Q: What does r2SCAN give for Sr3CaAu6Sn4 [R-3m]?
A: The strontium 4d density of states at the Fermi energy per eV per strontium atom is 0.31, the calcium 3d density of states at the Fermi energy per eV per calcium atom is 0.41, the gold 5d density of states at the Fermi energy per eV per gold atom is 0.095, the tin 5s density of states at the Fermi energy per eV per tin atom is 0.025 and the tin 5p density of states at the Fermi energy per eV per tin atom is 0.57.

Task: estimate the r2SCAN result for orthorhombic Zr₂Ir₂Ga [Immm].
Answer: zirconium 4d density of states at the Fermi energy per eV per zirconium atom 1.01, iridium 5d density of states at the Fermi energy per eV per iridium atom 0.37, gallium 4s density of states at the Fermi energy per eV per gallium atom 0.057 and gallium 4p density of states at the Fermi energy per eV per gallium atom 0.41